First-principles data

Calculations on a Zn atom (with a share of the trapped electrons; neighbours O at 1.98, 2.04 and 2.23 Å; nearest metal Zn at 2.34 Å; 4.12 Å from the defect) at interstitial H (charge -1; as a hydroxyl; nearest metals Zn at 2.2 Å, Zn at 2.4 Å, Zn at 2.4 Å, Zn at 2.4 Å and Zn at 2.7 Å) in amorphous Ga-Zn oxide (Ga:Zn = 1:2) with r²SCAN (remark: not checked against measurements; a learned potential made the glass; metals trap two of the electrons, and in HSE06 such forms are almost never as stable as charge +1; includes a lasting rearrangement of the glass; without the cell's charged background, about 0.2 eV higher per unit of positive charge; with the core hole its sign may differ) yield a ΔEB(Zn 1s, initial state) with respect to the pristine-film Zn average of 0.26 eV and a Zn 1s binding energy shift in the initial-state approximation, relative to the same atom without the defect of 0.30 eV.
Calculations on a Zn atom (neighbours O at 1.89, 1.91 and 1.94 Å; nearest metal Zn at 2.71 Å; 1.85 Å from the defect) at an O vacancy (charge +2; the missing O was bonded to 4 Zn; nearest metals Zn at 1.9 Å, Zn at 1.9 Å, Zn at 2.1 Å, Zn at 2.3 Å and Zn at 3.4 Å) in In-Zn-O in the amorphous phase (In:Zn at. ratio 1:5) with r²SCAN (remark: not checked against measurements; a learned potential made the glass; includes a lasting rearrangement of the glass; without the cell's charged background, about 0.2 eV higher per unit of positive charge; with the core hole its sign may differ) yield a ΔEB(Zn 1s, initial state) with respect to the pristine-film Zn average of 1.01 eV and a Zn 1s binding energy shift in the initial-state approximation, relative to the same atom without the defect of 0.83 eV.
With r²SCAN, we obtain for a Zn atom (bonded to 4 O; 3.18 Å from the defect) at interstitial H (charge -1; as H on metal; nearest metals Zn at 1.6 Å, Zn at 1.7 Å, Zn at 2.8 Å, Zn at 3.1 Å and Zn at 3.2 Å) in Ga-Zn-O in the amorphous phase (Ga:Zn at. ratio 1:5) (remark: not checked against measurements; a learned potential made the glass; usually not the lowest form at this charge; includes a lasting rearrangement of the glass; without the cell's charged background, about 0.2 eV higher per unit of positive charge; with the core hole its sign may differ) a ΔEB(Zn 1s, initial state) with respect to the pristine-film Zn average of -0.18 eV and a Zn 1s binding energy shift in the initial-state approximation, relative to the same atom without the defect of -0.09 eV.